Li3NdTm2Se6 in C2/m by r²SCAN -> distance to the next valence band 0.03 eV
orthorhombic ThSF₂ in Pmmn, no. 59 by r²SCAN -> distance to the next valence band 0.28 eV
SrAsSe3 in P21/c by r²SCAN+rVV10 -> distance to the next valence band 0.00 eV
triclinic C₁₃H₁₀ClFO₃S₂ in P1̄, no. 2 by r²SCAN+rVV10 -> distance to the next valence band 0.12 eV
Ba4Pd3ThO12 in R-3m by r²SCAN -> distance to the next valence band 0.06 eV
orthorhombic NaBiCdO₄ in Imma, no. 74 by r²SCAN -> distance to the next valence band 0.05 eV
tetragonal Ba₃Sc₂S₆ in I4/mmm, no. 139 by r²SCAN+rVV10 -> distance to the next valence band 0.14 eV
monoclinic K₂Na₃TlBr₆ in C2/m, no. 12 by r²SCAN+rVV10 -> distance to the next valence band 0.84 eV
triclinic C₃H₁₂B₅NO₁₀ in P1̄, no. 2 by r²SCAN+rVV10 -> distance to the next valence band 0.01 eV
orthorhombic La₂GeO₄Se in Pbcm, no. 57 by r²SCAN -> distance to the next valence band 0.00 eV
tetragonal K₂Ca₂BiSb in P4mm, no. 99 by r²SCAN+rVV10 -> distance to the next valence band 0.00 eV
cubic Hf₃GeO₈ in P4̄3m, no. 215 by r²SCAN -> distance to the next valence band 0.00 eV